Calculated properties

amorphous Al2O3 with 7.2 OH per nm², O atom (in a molecule with no bond to the surface; bonded to H and C; donating an H bond to O) of intact adsorbed CF3COOH, coverage 0.90 per nm² by r2SCAN+rVV10 (remark: one small patch, and a learned potential made the glass; the surface is metastable, as it has a lower form; at best metastable, as a reacted form is lower) => d(O–H) 1.12 Å, d(O–C) 1.27 Å, H···O distance of the donated hydrogen bond 1.30 Å, height relative to the topmost heavy atom of the surface before adsorption 0.8 Å
(101) face of alpha-cristobalite SiO$_2$ carrying 4.9 hydroxyls per square nanometre as single silanols, surface O atom (bonded to H and Si, and to V of the adsorbate; donating an H bond to O; 0.3 Å below the adsorbate-free surface's top heavy atom) beside intact adsorbed VOCl3, 0.61 nm⁻² coverage by r2SCAN+rVV10 => d(O–H) 0.98 Å, d(O–Si) 1.67 Å, O–V(ads) bond length 2.25 Å, H···O distance of the donated hydrogen bond 2.15 Å